Computed values

[MACE-MPA-0 (machine-learned potential)] RuLaSrBaO6 in R3, rhombohedral, uniaxial strain ∥ [11-20]: +1.5% (remark: not the ground state): energy relative to the unstrained cell = 1.226 meV/atom, uniaxial stress, positive in tension = 1.642 GPa
[PBEsol] Ga3BP3Sb in Amm2: transverse speed of sound in a polycrystal = 2.914 km/s, elastic Debye temperature = 358.5 K